Simulation summary

r²SCAN molecular dynamics gives a primary Ga recoil in GaN [P63mc, no. 186] (wurtzite structure, bonded to 4 N, 192-atom cell at 0 K, kicked along [-0.73 1 -0.27 -0.28], 43° from pointing at a bonded neighbour, on a line that passes 1.0 Å from the N atom 3.6 Å ahead) a greatest distance of the primary recoil atom from its original site for an initial kinetic energy of 11.9 eV of 1.81 Å, a greatest distance of the primary recoil atom from its original site for an initial kinetic energy of 14.3 eV of 2.03 Å, a greatest distance of the primary recoil atom from its original site for an initial kinetic energy of 17.2 eV of 2.26 Å, a greatest distance of the primary recoil atom from its original site for an initial kinetic energy of 20.6 eV of 2.47 Å, a greatest distance of the primary recoil atom from its original site for an initial kinetic energy of 24.8 eV of 2.68 Å and a greatest distance of the primary recoil atom from its original site for an initial kinetic energy of 29.7 eV of 2.87 Å.